Computed values

Within DFT (PBEsol), K replacing C in 4H-SiC (polytype 4H, C h-site, defect charge +1, spin 2S = 2) (remark: from a small supercell, whose images affect the defect strongly; sensitive to a small gap between the defect's levels; one k-point may split these falsely by several percent) is found to have an on-site force constant of K (softest direction) of 5.2 eV/Å², an on-site force constant of K (intermediate direction) of 5.4 eV/Å² and an on-site force constant of K (stiffest direction) of 5.9 eV/Å².